Simulation summary

Compound & Symmetry & System & Functional & Remark & Thermoelectric power at 600 K and a carrier density of 1e+18 cm⁻³ [μV K⁻¹] & Thermoelectric power at 600 K and a carrier density of 1e+19 cm⁻³ [μV K⁻¹] & Thermoelectric power at 600 K and a carrier density of 1e+20 cm⁻³ [μV K⁻¹] \\
\hline
Ga$_{4}$Sb$_{3}$As & #121 & electron carriers & r2SCAN with spin–orbit coupling & The undoped crystal's own electrons and holes change the coefficient by 10 μV/K or more up to 10¹⁸ per cm³ at 600 K and up to 10¹⁹ at 900 K, and the second set's often at heavier doping and lower temperature too. Those values hang on the gap, and on giving electrons and holes the same relaxation time. r2SCAN usually makes a gap too narrow. HSE06 gives these bands a gap of 0.73 eV & -349 & -220 & -104 \\